Computed values

Formula & Case & Theory & Remark & Log10 of the rate constant in cm³ molecule⁻¹ s⁻¹ (100 °C, high-pressure limit) & Log10 of the rate constant in cm³ molecule⁻¹ s⁻¹ (200 °C, high-pressure limit) & Log10 of the rate constant in cm³ molecule⁻¹ s⁻¹ (300 °C, high-pressure limit) & Log10 of the rate constant in cm³ molecule⁻¹ s⁻¹ (400 °C, high-pressure limit) \\
\hline
gas-phase ligand exchange Rh(EtCp)(chd) + Al(CH3)3 → Rh(CH3)(chd) + Al(EtCp)(CH3)2 & chd: 1,3-cyclohexadiene & transition-state theory with Eckart tunneling on PW6B95-D3(BJ)//ωB97X-D3(BJ) & not checked against measurements; in ωB97M-V at 300 °C it's limited by the products' separation, so only an upper bound & -33.0 & -27.7 & -24.2 & -21.7 \\
gas-phase protolysis Ti(CH3)2Cp2 + N2H4 → Ti(NH2NH)(CH3)Cp2 + CH4 & - & transition-state theory with Eckart tunneling on PW6B95-D3(BJ)//ωB97X-D3(BJ) & the same calculation in ωB97M-V missed its lab check on rates & -28.3 & -25.7 & -23.8 & -22.5 \\
reaction of WOF4 with CH3SH to form WO(CH3S)F3 and HF in the gas phase & - & transition-state theory with Eckart tunneling on CCSD(T)//ωB97X-D3(BJ) & the same calculation in ωB97M-V missed its lab check on rates; its basis overbinds saddles with such heavy atoms, so the barrier is probably too low & -20.2 & -18.9 & -18.0 & -17.4 \\
the gas-phase addition MoO2Br2 + HCOOH → MoO(HCOO)(OH)Br2 & - & transition-state theory with Eckart tunneling on r²SCAN-D4//ωB97X-D3(BJ) & not checked against measurements; may be far slower at low pressure & -15.8 & -15.6 & -15.5 & -15.4 \\